Calculated properties

When Cs2SnBr3I3 in R3m (+2% biaxial strain in the (11-20) plane) is calculated with r²SCAN (remark: doubtful), the reciprocal of the direction-averaged inverse hole effective mass is 0.810 m_0.

We ran r²SCAN on monoclinic Cu2PbO2 in C2/c, no. 15 (-2.25% biaxial strain in the (010) plane, other dimensions held) (remark: doubtful) and found that its reciprocal of the direction-averaged inverse hole effective mass is 1.348 m_0.

We ran RPBE on rhombohedral MgTiO3 (magnesium titanium trioxide) in R-3, no. 148 (on the lattice of MnTiO3) (remark: doubtful) and found that its reciprocal of the direction-averaged inverse hole effective mass is 2.479 m_0.

When W4S3Se5 in P3m1 (+2% biaxial strain in the (0001) plane) is calculated with r2SCAN+D3(BJ), the reciprocal of the direction-averaged inverse hole effective mass is 0.686 m_0, the E(ε) − E(0) is 12.27 meV atom⁻¹ and the mean in-plane stress (negative in compression) is 4.968 GPa.

When paraelectric LiNbO3 in R-3c (at 1.5 GPa) is calculated with PBEsol (remark: doubtful), the reciprocal of the direction-averaged inverse hole effective mass is 1.756 m_0.

We ran PBE+D3(BJ) on InGa3SeS3 in P3m1 and found that its reciprocal of the direction-averaged inverse hole effective mass is 0.335 m_0, its Hill shear modulus is 19.20 GPa, its isotropic Young's modulus in the Voigt–Reuss–Hill (VRH) scheme is 48.06 GPa, its C11 is 94.34 GPa and its C12 is 26.13 GPa.

When orthorhombic Pb3TiZr2O9 in Cmmm, no. 65 (at 3 GPa) is calculated with PBEsol (remark: doubtful), the reciprocal of the direction-averaged inverse hole effective mass is 0.468 m_0.

We ran PBE on tetragonal Sr3Zr2O7 in I4/mmm, no. 139 and found that its reciprocal of the direction-averaged inverse hole effective mass is 1.421 m_0.

When rhombohedral Os4GeSi3 in R3, no. 146 is calculated with PBE, the reciprocal of the direction-averaged inverse hole effective mass is 1.219 m_0.

When rhombohedral Li2TaNbO6 in R3, no. 146 is calculated with PBE, the reciprocal of the direction-averaged inverse hole effective mass is 2.135 m_0.

We ran PBEsol on zincblende gallium monoarsenide in F-43m, no. 216 and found that its reciprocal of the direction-averaged inverse hole effective mass is 0.058 m_0. Measurements on it find a hole mass of 0.5 m_e (averaged).

When rhombohedral KInBrI in R3m, no. 160 (at 1.5 GPa) is calculated with GLLB-SC, the reciprocal of the direction-averaged inverse hole effective mass is 1.207 m_0.

When orthorhombic Zr3SiO8 in Immm, no. 71 (on the lattice of Sn3SiO8) is calculated with SCAN, the reciprocal of the direction-averaged inverse hole effective mass is 1.676 m_0.

We ran PBE on rhombohedral YSc5In2N8 in R3m, no. 160 (+4.5% uniaxial strain along [11-20]) and found that its reciprocal of the direction-averaged inverse hole effective mass is 0.516 m_0, its E(ε) − E(0) is 21.74 meV atom⁻¹ and its stress along the uniaxial loading direction (positive for tension) is 12.10 GPa.

We ran LDA on Pb2SnI6 in P3m1 (+3% biaxial strain in the (0001) plane) (remark: doubtful) and found that its reciprocal of the direction-averaged inverse hole effective mass is 1.745 m_0.

When a free-standing 2D crystal of As4Se4BrClI2 (+0.75% uniaxial strain along a shortest lattice vector) is calculated with PBE, the reciprocal of the direction-averaged inverse hole effective mass is 1.035 m_0.